Formula & Space group & System & Theory & Remark & Result \\
\hline
F₈Ge₂Zr & C2/m & - & revM06 & - & computed direct gap E_g,dir 7.669 eV \\
S₃Sb₄ & R3̄m & -2% biaxial strain in the (0001) plane & r²SCAN+rVV10 & - & computed band gap 0.00 eV \\
GaIn₅Sb₆ & C222 & +3% biaxial strain in the (010) plane & rMS-RPBEl & - & V/N 35.7 Å^3/atom \\
PtBr2 & Pa-3 & - & HSE06 & - & near-Fermi-level density of states (DOS, window half-width ≈ 0.4 eV) 0.417 states/eV per atom \\
Cr₆Fe₇ & R3̄m & -1% biaxial strain in the (0001) plane & PBEsol & - & length of lattice vector a 4.450 Å; unit-cell parameter c 24.11 Å; ρ 8.470 g cm⁻³; average nearest-neighbor distance 2.289 Å; shortest Fe nearest-neighbour distance 2.190 Å; distance from Fe to its farthest first-shell neighbor 2.666 Å \\
AgIn₃Sb₃ & I4mm & at 3 GPa & BEEF-vdW & - & near-Fermi-level density of states (DOS, window half-width ≈ 0.2 eV) 0.487 states/eV per atom \\
GeMg₂ & P4/nmm & - & TASK & - & near-Fermi-level density of states (DOS, window half-width ≈ 0.2 eV) 0.164 states/eV per atom \\
α-F₂Kr & - & at 1 GPa & r²SCAN+D3(BJ) & doubtful & hole effective mass m_h* harmonically averaged over directions 2.883 m_0 \\